Calculated properties

| Crystal | Case | Functional | Closest Zr-Cu separation at the solute atom [Å] | net atomic charge of the Zr solute (Bader) [e] | V_Vor(Zr solute) [Å3] |
|---|---|---|---|---|---|
| Zr solute atom at the Σ3 (111) symmetric tilt grain boundary about [1-10] in fcc Cu | optimal segregation site, A = 0.66 nm² per solute atom | r²SCAN | 2.62 | 1.51 | 12.9 |